## IrN2 [P21/c], (001) surface, 9.3 Å film
hybrid DFT (HSE06) results
remark: doubtful: the k-mesh, or the interpolation on it, may be too coarse
work function: 5.60 eV